HSE06 ΔSCF on r²SCAN+rVV10 geometries predicts that a surface Hf atom (bonded to 5 O, and to 2 F of the adsorbate; 1.1 Å below the adsorbate-free surface's top heavy atom) beside reacted NF3 (split into N (on O) and 3 × F (on Hf)) on bare (001) surface of monoclinic HfO₂ (coverage 0.95 per nm²) (remark: its lab check passed, but had no case like this; the surface is metastable, as it has a lower form; its calibration, in a metal, may not carry over; other products may be lower; less sure for a transition metal in a compound) has a Hf 4f7/2 core ionization energy (relative to the vacuum level of the surface with no adsorbate, calibrated using one experimental peak) of 22.54 eV.